Computed values

rhombohedral ScBi3O6 (R-3)
functional: r2SCAN meta-GGA
mass per unit volume: 8.33 g/cc
ΔE vs. competing phases: 106 meV atom⁻¹
E_coh: 4.61 eV/atom

tetragonal CoLaSi (P4/nmm)
functional: r2SCAN+rVV10
average volume per atom: 19.7 Å³/atom

(11-20)-oriented rhombohedral Zr3N2 surface (R-3c)
functional: r2SCAN+rVV10
electron work function: 3.44 eV

rhombohedral RhSc3O6 (R-3)
functional: an optimally tuned hybrid (PBE-based, with a spin-orbit correction)
calculated band gap indirectness (E_dir − Eg) from the optimally tuned hybrid: 0.00 eV

KCuZrTe3 (P21/m)
functional: HSE06 hybrid DFT
calculated band-gap energy: 0.45 eV

Li2PdGa (F-43m), (110) surface
functional: r2SCAN meta-GGA
electron work function: 3.77 eV

triclinic Te3SeO8 (P-1)
functional: HSE06 hybrid DFT
calculated band-gap energy: 3.98 eV

monoclinic Ta5HfC5 (Cm)
functional: r2SCAN meta-GGA
ΔEf: -0.80 eV/atom

(116)-oriented tetragonal Co2HfB2 surface (I4/mmm), non-spin-polarized
functional: r2SCAN meta-GGA
surface energy per unit area: 2.97 J m⁻²

Ruddlesden-Popper HfSr2O4 (I4/mmm)
functional: r2SCAN meta-GGA
calculated band-gap energy: 4.28 eV

tetragonal GaSc5Te4 (I4/m)
functional: r2SCAN+rVV10
B0: 67 GPa

monoclinic TiZrSe4 (P2/m)
functional: r2SCAN+D4
ΔEf: -1.42 eV/atom

monoclinic Pt2MnSe6 (C2/m)
functional: r2SCAN+rVV10
calculated monolayer Eg,dir − Eg: 0.07 eV
IP of the freestanding monolayer: 5.66 eV
vacuum level difference across the freestanding monolayer: 0.00 eV
calculated ΔEg (free-standing 1L − bulk): 0.79 eV
isolated-layer net areal moment density m/A: 8.8 μB per nm²

rhombohedral Ni8MnY3 (R3m)
functional: r2SCAN meta-GGA
ΔEf: -0.34 eV/atom

orthorhombic AlY (Cmcm)
functional: r2SCAN, for its lowest face
specific surface energy: 0.83 J m⁻²
Φ: 3.07 eV

tetragonal ZnMgRb2F6 (P4/mmm), start: r²SCAN, carriers: holes
functional: G₀W₀@r2SCAN, with spin-orbit coupling where it matters, averaged at 300 K, over all directions
direction-averaged hole mass from G0W0: 1.91 m_e

rhombohedral ZnMg4Se5 (R3m)
functional: r2SCAN meta-GGA
mass per unit volume: 3.63 g/cc
ΔE vs. competing phases: 13 meV atom⁻¹
E_coh: 3.43 eV/atom

trigonal Cu2CeSrGe2 (P-3m1)
functional: r2SCAN meta-GGA
mean E_vac for a set of vacancies: 1.99 eV

hexagonal GaPt2Si2 (P63/mmc)
functional: r2SCAN meta-GGA
mass per unit volume: 10.53 g/cc
ΔE vs. competing phases: -14 meV atom⁻¹
E_coh: 5.35 eV/atom
DOS at EF: 0.27 per eV per atom

luzonite Ga3AlAs4 (P-43m), N on Al's site
functional: the study of a defect in HSE06 (with r2SCAN's lattice and size correction)
donor ionisation energy EC − ED calculated with HSE06: 1.22 eV
acceptor transition level of the defect above the valence band maximum (HSE06): 1.14 eV
ionisation energy of the defect's deepest level with respect to the nearer band edge (HSE06): 0.52 eV

rhombohedral Mo2Ba3O9 (R-3c), K-for-Ba substitution (K_Ba)
functional: r2SCAN, against HSE06's band edges
EC − ED: 3.38 eV
energy of the defect's acceptor level (E_VBM = 0): 0.95 eV
depth ΔE of the deepest defect level from the closer of Ec and Ev: 0.95 eV

(150)-oriented orthorhombic Cu2YSb2 surface (Cmcm)
functional: r2SCAN meta-GGA
remark: perhaps lowered by a distortion
surface energy per unit area: 0.78 J m⁻²

ZrVMo (Imma), (121) surface
functional: r2SCAN meta-GGA
surface energy per unit area: 2.39 J m⁻²

tetragonal BeAg2SiS4 (I-4), Al interstitial (Al_i)
functional: r2SCAN, against HSE06's band edges
EC − ED: 1.42 eV
energy of the defect's acceptor level (E_VBM = 0): 2.29 eV
depth ΔE of the deepest defect level from the closer of Ec and Ev: 1.53 eV